Calculated properties

Q: What does vdW-DF-cx give for CdRh2O4 [I41/amd, No. 141]?
A: The calculated widest gap near the Fermi level is 0.776 eV and the calculated gap between filled and empty levels is 0.776 eV.

Q: What does r2SCAN give for the (11-20) face of Pd2AsTe [P-6m2, No. 187] (7.9 Å thick layer)?
A: The density of states within about 0.2 eV of the Fermi level is 0.466 states/eV per atom.

Task: estimate the r2SCAN result for the (111) face of L12 VCo3 (6.0 Å thick layer) (remark: doubtful).
Answer: work function 4.98 eV

Q: What does r²SCAN+D3(BJ) give for a Lu-on-Y substitution in YSnSe2O [Cmme, No. 67] (substituted fraction x = 1/6)?
A: The density of states within about 0.4 eV of the Fermi level is 0.168 states/eV per atom.

Q: What does HSE06+D3(BJ) give for a neutral Pb-on-La antisite in La2PbI2 [P-3m1] (35-atom cell)?
A: The calculated widest gap near the Fermi level is 0.504 eV and the calculated gap between filled and empty levels is 0.000 eV.

Task: estimate the PBEsol result for a neutral La vacancy in BaLaAgS3 [P21/m] (24-atom cell, from the pure elements).
Answer: formation energy 7.98 eV

Q: What does PBEsol give for the (010) surface of Sr2YTaO6 [P21/c] (8.8 Å film)?
A: The surface energy is 1.18 J/m².

Q: What does r²SCAN+rVV10+SOC give for a neutral S-on-Pd antisite in PdSnS [Pca21] (24-atom cell, from the pure elements)?
A: The formation energy is 1.13 eV.